With PBEsol on HSE06 geometries, we obtain for a pair made of a substitutional N impurity at the O site and a substitutional Zn impurity at the In site (N_O–Zn_In) in bixbyite indium oxide (space group Ia-3) (charge -1, spin 1/2, on the In site with 6 O at a mean 2.19 Å, about C1 symmetry) a net unpaired spin on all indium atoms combined of -0.01 electrons, a net unpaired spin on all nitrogen atoms combined of 0.80 electrons, a net unpaired spin on all oxygen atoms combined of 0.18 electrons and a net unpaired spin on all zinc atoms combined of 0.02 electrons.